First-principles data

Task: estimate the optB88-vdW result for C substituting for N (site 3 of 4) in Sc5Al3N8 [R-3m] (12.5% C).
Answer: theoretical highest occupied to lowest unoccupied eigenvalue gap 0.000 eV

Task: estimate the HSE12s result for Cu substituting for Ni in NiSnO3 [R3c] (1 in 8).
Answer: theoretical highest occupied to lowest unoccupied eigenvalue gap 3.118 eV, net spin magnetic moment per cell 1 μB and largest on-site spin moment 1.764 μB